Simulation summary

[HSE06] MnFeSe4 (space group No. 10): calculated energy band gap = 0.00 eV